Computed values

ReSSe, nanosheet
functional: PBE
work function: 4.44 eV

orthorhombic EuCoZn₄ in Pmma
functional: PBE+U
largest spin moment on one atom: 6.730 μB

rhombohedral Cd₂SnGeO₆ in R3, same cell size and shape as Zn₂SnGeO₆
functional: PBE+D3(BJ)
calculated band gap: 1.69 eV

fluorite-type AuGa₂
functional: PET-OMat-S (machine-learned potential)
bulk modulus: 82 GPa

trigonal GeSi₂ in P3m1, uniaxial ε_[0001] = -3%, ε⊥ = 0
functional: GFN1-xTB (tight binding)
energy relative to the unstrained cell: 10.09 meV/atom
uniaxial stress, positive in tension: -4.831 GPa

tetragonal Na₂BaNBr in P4/mmm, +3% isotropic strain within the (110) plane
functional: PBEsol
lattice constant a: 4.830 Å
lattice constant c: 5.550 Å
density: 3.559 g/cm³
mean distance to the nearest neighbour: 2.673 Å
shortest distance from Ba to its first shell of neighbours: 2.775 Å
longest distance from Ba to its first shell of neighbours: 2.775 Å

rhombohedral NaPO₃ (sodium metaphosphate) in R3m, same cell size and shape as AgPO₃
functional: rev-vdW-DF2
mean electron effective mass: 0.57 m_e

MoZrN2 in P-6m2
functional: r2SCAN
density of states within about 0.2 eV of the Fermi level: 0.447 states/eV per atom

SnPt₂Se₆, nanosheet, biaxially strained in plane by +0.5%
functional: PBEsol
electron affinity: 4.44 eV

rhombohedral Ca₄ZnO₅ in R3̄m
functional: PBEsol
volume: 12.7 Å³/atom

tetragonal BaPd₂P₂ in P4/mmm
functional: r2SCAN
formation energy: -0.90 eV/atom

monoclinic Mg₄ZrSnO₈ in P2/m, +1.5% isotropic strain within the (001) plane
functional: r2SCAN
lattice constant a: 5.216 Å
lattice constant b: 3.138 Å
lattice constant c: 9.817 Å
density: 4.497 g/cm³
mean distance to the nearest neighbour: 2.039 Å
shortest distance from Mg to its first shell of neighbours: 2.009 Å